DFT results

InCu (Pm-3m) by PBEsol → volume 16.8 Å³ per atom
monoclinic Ga2AsP (P21/m, no. 11) by PBE → hole mass (harmonic mean over directions) 0.129 m_e